Simulation summary

Within ωB97X-D3(BJ), gaseous POBr⁻ (doublet, anion of: bromooxophosphorus) is found to have a P-O distance of 1.505 Å, a P-Br distance of 2.460 Å and a Br-P-O angle of 108 degrees.